First-principles data

- MnCu2Pt2Pd4 (space group Imm2): r²SCAN near-Fermi-level density of states (DOS, window half-width ≈ 0.2 eV) 0.599 states/eV per atom, degree of spin polarisation around E_F 3.61 %, maximum spin magnetic moment on a single atom 3.899 Bohr magnetons
- Li2HgSiSe4 (space group Pmn21, no. 31): PET-OMAD-S (machine-learned potential) lowest optical phonon frequency at Γ (imaginary shown as negative) 27.80 cm-1